Simulation summary

Within r2SCAN+D3(BJ), TaMoWReSe8 in No. 25 (remark: doubtful: the cells may be in different spin or electronic states, so their differences needn't come from the stated change) is found to have an electronic density of states near the Fermi level (within about 0.4 eV) of 0.393 states/eV per atom, a Voigt–Reuss–Hill shear modulus of 35.60 GPa and a Hill Young's modulus EH of 86.60 GPa.

Cs4CdFeF8 in No. 65 was studied in DFT (PBEsol), where its atomic volume equals 19.9 Å^3/atom.

Within HSE06 hybrid DFT, Hf3Fe2In in No. 123 (remark: doubtful: it includes the strain energy of another functional's geometry) is found to have a ΔEf of 0.05 eV per atom.

Within r2SCAN meta-GGA, a neutral K-on-Rb antisite in Rb2KPdF6 in I4/m (30-atom cell) is found to have a mean outward displacement of first-shell atoms from the defect site of -0.040 angstrom and a max. displacement of host atoms of 0.083 angstrom.

Within SevenNet-0 (machine-learned potential), La2PtSi2 in No. 12 (remark: without LO-TO splitting) is found to have a top zone-centre optical mode of 397 1/cm.

Within DFT (PBEsol), a (110) thin film of AgBSe2 (thickness ≈ 8 Å, indices referred to the ordered cell, S substituted for the outermost Se) is found to have an avg. NN distance rNN of 2.094 angstrom, a thickness between the outermost atoms of 7.058 angstrom and a distance from a substituted site to the nearest host atom in the film of 1.778 angstrom.

Within r2SCAN meta-GGA, V4Mo5 in No. 12 is found to have a ΔEf of -0.14 eV per atom.

ordered Sn0.3Si0.7 in No. 44 was studied in rev-vdW-DF2, where its electronic density of states near the Fermi level (within about 0.4 eV) equals 0.095 states/eV per atom.

Within r2SCAN meta-GGA, In2AlAsSb2 in No. 22 is found to have a unit-cell edge length a of 3.179 angstrom, a length of lattice vector b of 7.816 angstrom, a lattice parameter c of 23.79 angstrom, a theoretical density of 6.461 g/cm³, an avg. NN distance rNN of 2.802 angstrom and a mean Al–neighbor distance (6 nearest neighbors) of 2.922 angstrom.

Within MS-B86bl, an isolated sheet of TaWSe4 in No. 51 (1L) is found to have a work function Φ of 5.25 eV.

a L12 TiPt3(311) slab (slab thickness = 4.7 Å) was studied in PET-MAD-S 1.6 (machine-learned potential), where its surface energy γ equals 2.13 J/m².

a BaSr2RhO5(100) slab in No. 71 (slab thickness = 7.6 Å) was studied in PBEsol+DMFT, where its calculated VBM–CBM gap equals 0.00 eV.